Q: What does r2SCAN give for hexagonal Zr5Sb3N (P6_3/mcm)?
A: The net magnetic moment is 0.00 μB per atom.

Q: What does r2SCAN give for orthorhombic AlBa2Ge2 (Ibam)?
A: The rise of the highest Raman-active line for 1% of linear compression is 9.38 cm⁻¹.